Computed values

crystal	symmetry	case	method	bond length r(H–Si) at the defect centre (64-site cell, one-point Brillouin-zone sampling) [Å]	total spin moment m_spin [μB]
diamond cubic Si	Fd-3m	Sn on Si's site next to interstitial H, charge +1, Cs symmetry	DFT (r2SCAN)	1.524	0